Simulation summary

Crystal; System; Functional; Net spin on the atom (in its Voronoi cell) [electrons]; Net s spin on the atom (in its PAW sphere) [electrons]; Net p spin on the atom (in its PAW sphere) [electrons]; Net d spin on the atom (in its PAW sphere) [electrons]
diamond cubic Si; oxygen–vacancy defect pair (Oᵢ–Va_Si), charge +1, spin 1/2, about C2v symmetry, nucleus: Si with 4 Si at 2.35 to 2.37 Å, 3.63 Å from the atom with the most spin, mean of 4 alike; DFT-HSE06; 0.016; 0.002; 0.004; 0.001